Simulation summary

## Ba3YbInS6 [R-3c]
r²SCAN+rVV10 results
hull distance: 0.0 meV atom⁻¹
cohesive energy (E_coh): 4.78 eV atom⁻¹
mass per unit volume: 5.13 g/cm3
ΔH_f (incl. SOC): -2.061 eV atom⁻¹

## monoclinic PtBa6P2 [C2/m, #12]
r²SCAN+rVV10 results
remark: metallic, and in good metals electrons carry most of the heat
bulk/shear modulus ratio: 2.53
speed of sound (longitudinal): 2.32 km s⁻¹
transverse wave speed c_T: 1.18 km s⁻¹
average acoustic velocity: 1.32 km s⁻¹
Debye temperature (Θ_D): 108 K
minimum lattice contribution to the thermal conductivity: 0.20 W m⁻¹ K⁻¹